Compound	Symmetry	System	Functional	Remark	Result
loss of one Cl atom from adsorbed MoO2Cl2 to the Mo(321) surface, leaving MoO2Cl* and Cl*, at a chlorine precoverage of 7.2 atoms per nm²	-	A = 1.11 nm²	r2SCAN+rVV10//rev-vdW-DF2	the same calculation in rev-vdW-DF2 missed its lab check on clean surfaces' barriers; the layer rearranges into a higher form than its reference, and a lower one may exist; the saddle is mainly another motion than the bond's breaking	reaction barrier measured from the adsorbed reactant 0.49 eV; energy of the activated complex relative to the reactant in the gas phase -3.43 eV
Ru2Al3	I4/mmm	Fe migration by the vacancy mechanism, on Ru's site, paired with a vacancy of Ru	RPBE on r2SCAN geometries	the same calculation in r2SCAN missed its lab check; an upper bound	extrinsic diffusion activation energy (fixed vacancy concentration) 2.77 eV
ZrO2:Pr (18.8 cat%) in the monoclinic P21/c phase with compensating V_O on 4.69% of sites	-	zero external stress, random alloy modelled by one Zr26Pr6O61 SQS	HSE	not checked against measurements	tr(ε∞)/3 4.35
a-In–Ga–Zn–O with cation ratio In:Ga:Zn = 3:1:2	-	12 O atoms (those within 4 Å of the defect) at an O vacancy (charge +2; the missing O was bonded to 2 In and 1 Zn; nearest metals Zn at 2.2 Å, In at 2.6 Å, In at 2.6 Å, Zn at 2.9 Å and In at 3.1 Å)	r²SCAN	not checked against measurements; a learned potential made the glass; without the cell's charged background, about 0.2 eV higher per unit of positive charge	average defect-induced change in the initial-state O 1s binding energy of the same atoms 0.35 eV
clean (110) surface of In0.5Ga0.5As	-	recoil ejection of Ga from the surface, individual trajectory of gallium recoiling perpendicularly outward from 0.84 Å below the slab's highest atom, initial kinetic energy 6.373 eV, 3 Ga–As bonds to the surface, 0 K, 1.46 nm² cell	r2SCAN molecular dynamics	-	potential energy change ΔV at 13.94 fs along the trajectory 0.71 eV; potential energy change ΔV at 25.76 fs along the trajectory 1.64 eV; potential energy change ΔV at 41.8 fs along the trajectory 2.58 eV; potential energy change ΔV at 59.58 fs along the trajectory 2.89 eV; potential energy change ΔV at 75.15 fs along the trajectory 3.23 eV; potential energy change ΔV at 95.26 fs along the trajectory 3.75 eV
molybdenum mononitride	Pnma	vacancy-mediated migration of bismuth, substituting for Mo, with an Mo vacancy partner, cell setting b < c < a	optB86b-vdW on r2SCAN geometries	not checked against measurements; the perfect host can distort, which makes this less sure; a structure wasn't relaxed in its final electronic state	vacancy–solute binding energy, positive for attraction 1.23 eV
In2O3 (amorphous)	-	O atom (bonded to 4 In; 3.35 Å from the defect) at an O vacancy (charge 0; the missing O was bonded to 4 In; nearest metals In at 1.7 Å, In at 2.0 Å, In at 2.3 Å, In at 2.7 Å and In at 3.4 Å)	r²SCAN	not checked against measurements; a learned potential made the glass; with the core hole its sign may differ	O 1s binding energy shift in the initial-state approximation, relative to the O mean in the pristine film 0.11 eV; defect-induced initial-state shift in the O 1s binding energy of the same atom -0.04 eV
In-Zn-O in the amorphous phase (In:Zn at. ratio 1:3)	-	O atom (bonded to 1 In and 3 Zn at 1.97 to 2.09 Å), defect-free, melt-quenched sample 7	r²SCAN	such values missed their lab check; a learned potential made the glass	¹⁷O quadrupolar coupling constant C_Q 3.53 MHz; electric field gradient asymmetry parameter 0.48
Si adatom on Al(110)	-	-	transition-state theory on RPBE with r2SCAN+rVV10's prefactor	the same calculation in r2SCAN+rVV10 missed its lab check on barriers	site-to-site jump frequency per path along the second-easiest direction at 25 °C 0.066 s⁻¹; site-to-site jump frequency per path along the second-easiest direction at 100 °C 37 s⁻¹; site-to-site jump frequency per path along the second-easiest direction at 250 °C 51000 s⁻¹; site-to-site jump frequency per path along the second-easiest direction at 400 °C 2.8e+06 s⁻¹
Be-substituted cubic BN (F-43m) ([Be] = 1.3×10²¹ cm⁻³, 1.56% of B sites)	-	neutral dopants on a regular lattice, r2SCAN cell of the dopant-free crystal, SOC off	TASK on r2SCAN geometries	not checked against measurements	Fermi level position below the valence band maximum 0.190 eV; EC − EF 5.602 eV
amorphous Ta2O5 with 4.7 OH per nm²	-	reaction O-TaCl4* + H2O → O-TaCl3(OH)* + HCl (co-reactant's ligand exchange; following O-H* + TaCl5 → O-TaCl4* + HCl; the grafted Ta is bonded to one O of the surface; one surface proton has also moved), 1.27 nm² cell	transition-state theory on RPBE//r2SCAN+rVV10	r2SCAN+rVV10 missed its lab check on barriers; one patch of a glass that a learned potential made; the barrier may be largely the molecule's release from another site; the products lie above the transition state; the reference surface relaxed to a lower form	base-10 log of the elementary-step rate constant, in s⁻¹, from the adsorbed initial state at 400 °C 8.1
4H-carborundum	P63mc	hydrogen-vacancy pair (H_{i}–Vac_{C}), k-type C site, M = 1 μB (q = +2), M = 0 μB (q = +1), metastable structure at q = +2	DD-r2SCAN	one charge is never the lowest (negative U)	(2+/1+) defect level above the top of the valence band 0.87 eV; (2+/1+) defect level below the bottom of the conduction band 2.63 eV